Ti$_{4}$Ru$_{5}$Ge (space group P4/mmm, tetragonal); r2SCAN; states at the Fermi level: 0.16 per eV per atom
BaNi$_{2}$Rh (space group Pmmn, orthorhombic); r2SCAN; field gradient Vzz (Ba): -17.1 ×10²¹ V/m²; field gradient's asymmetry (Ba): 0.03; quadrupole coupling size (Ba): 97.7 MHz; highest NQR line (Ba): 48.9 MHz; field gradient Vzz (Ni): -3.79 ×10²¹ V/m²; field gradient's asymmetry (Ni): 0.60
Cr2IrC (space group P63/mmc); r2SCAN; mean spins with what they induce (Cr): 1.52 μB
CaNi4Si4 (space group I4/m); r2SCAN; bulk modulus: 138 GPa